Simulation summary

compound & space group & case & theory & remark & result \\
\hline
Sc$_{3}$BSn & Pm$\bar{3}$m, No. 221 & -2% uniaxial strain along [111] & PET-OMat-S (machine-learned potential) & - & strain energy per atom 3.772 meV per atom; uniaxial stress (+ tensile, − compressive) -2.985 GPa \\
FeB-type TiSi & Pnma & +1.6% uniaxial strain along [010], other dimensions held & PET-OMat-S (machine-learned potential) & - & strain energy per atom 3.007 meV per atom; uniaxial stress (+ tensile, − compressive) 4.004 GPa \\
B2 LuAu & Pm-3m & +1% biaxial strain in the (001) plane & LAK & doubtful & strain energy per atom 0.709 meV per atom \\
Pt$_{4}$GeSi$_{3}$ & Pm, No. 6 & +2.4% uniaxial strain along [100] & PET-OMat-S (machine-learned potential) & - & strain energy per atom 2.391 meV per atom; uniaxial stress (+ tensile, − compressive) 1.968 GPa \\
Ge2ZrTiO8 & P2 & -0.75% biaxial strain in the (001) plane & DFT-r2SCAN & - & strain energy per atom 1.268 meV per atom; average in-plane stress (tensile positive) -2.148 GPa \\
CoPtCu$_{6}$ & P$\bar{6}$m2, No. 187 & +0.75% biaxial strain in the (0001) plane & MACE-MPA-0 (machine-learned potential) & - & strain energy per atom 1.219 meV per atom; average in-plane stress (tensile positive) 2.048 GPa \\
Sc2GeSiO7 & Cm & +1.6% biaxial strain in the (001) plane & r²SCAN+rVV10 & - & strain energy per atom 3.847 meV per atom; average in-plane stress (tensile positive) 3.243 GPa \\
TiGeO$_{4}$ & Cmmm, No. 65 & -2% biaxial strain in the (100) plane & PET-MAD-S 1.6 (machine-learned potential) & - & strain energy per atom 15.77 meV per atom; average in-plane stress (tensile positive) -13.29 GPa \\